Simulation summary

Calculations on an ordered monolayer of the alcohol C18H38O (R-OH → RO* + H*, R = octadecyl, H* on a surface anion) on bare AlN(10-10) surface with r2SCAN+rVV10 on rev-vdW-DF2 geometries (remark: this kind of calculation missed its lab check) yield a grafting density σ with minimum energy per molecule (σ = 2.59, 3.24 or 4.32) of 4.32 molecules/nm². With BEEF-vdW on rev-vdW-DF2 geometries, we obtain for an ordered monolayer of the thiol C4H10S (R-SH → RS* + ½ H2, R = butyl) on bare CoSi2(111), ending in a Si-Co-Si trilayer (remark: this kind of calculation missed its lab check) a grafting density σ with minimum energy per molecule (σ = 3.28, 4.1 or 5.47) of 3.28 molecules/nm². With optB88-vdW on rev-vdW-DF2 geometries, we obtain for an ordered monolayer of the thiol C10H5F17S (R-SH → RS* + ½ H2, R = 1H,1H,2H,2H-perfluorodecyl) on bare NiAl(110) surface (remark: this kind of calculation missed its lab check) a grafting density σ with minimum energy per molecule (σ = 2.47, 2.89 or 3.46) of 2.89 molecules/nm². Calculations on an ordered monolayer of the phosphonic acid C8H19O3P (R-PO(OH)2 → RPO3H* + H*, R = octyl, H* on a surface anion) on bare tetragonal SrTiO3(001), SrO-ended with rev-vdW-DF2 (remark: this kind of calculation missed its lab check; at one density or more, protons moved, so the layer isn't quite the equation's product; at one density or more, includes a rearrangement of the surface) yield a grafting density σ with minimum energy per molecule (σ = 2.2, 3.3 or 4.95) of 2.20 molecules/nm². Calculations on an ordered monolayer of the carboxylic acid C12H24O2 (R-COOH → RCOO* + ½ H2, R = undecyl) on bare Ni(111) with BEEF-vdW on rev-vdW-DF2 geometries (remark: this kind of calculation missed its lab check) yield a grafting density σ with minimum energy per molecule (σ = 3.85, 4.81 or 5.5) of 3.85 molecules/nm². Calculations on an ordered monolayer of the carboxylic acid C9H18O2 (R-COOH → RCOO* + ½ H2, R = octyl) on bare ZrN(100) surface with BEEF-vdW on rev-vdW-DF2 geometries (remark: this kind of calculation missed its lab check) yield a grafting density σ with minimum energy per molecule (σ = 3.18, 3.82 or 4.77) of 3.82 molecules/nm². Calculations on an ordered monolayer of the alkyne C6H10 (R-C≡CH → RCC* + ½ H2, R = butyl) on bare Ag(111) substrate with rev-vdW-DF2 (remark: this kind of calculation missed its lab check) yield a grafting density σ with minimum energy per molecule (σ = 3.97, 4.63 or 5.56) of 3.97 molecules/nm². Calculations on an ordered monolayer of the silanetriol C12H28O3Si (O-H* + R-Si(OH)3 → O-Si(OH)2R* + H2O, R = dodecyl) on hydroxylated rutile SnO2(110), with 4.7 terminal OH and 4.7 bridging OH per nm² with BEEF-vdW on rev-vdW-DF2 geometries (remark: this kind of calculation missed its lab check; sensitive to the slab's thickness; the silanes aren't cross-linked; at one density or more, includes a rearrangement of the surface) yield a molecular surface concentration (3.11 or 4.66, whichever has the lower energy per molecule) of 3.11 molecules/nm².